DFT results

Compound, Symmetry, System, Functional, "S vibrational energy ħω (lowest of three modes, frozen host lattice) [meV]", "S LVM energy (middle of 3 modes, fixed host) [meV]", Highest S vibrational frequency ħω in the rigid-lattice approximation [meV]
Al3Nb, "I4/mmm, tetragonal", "one S atom captured by the Al monovacancy, most favorable of the nonequivalent Al sites, S surrounded by 4 Nb and 8 Al atoms", r2SCAN, 19, 30, 30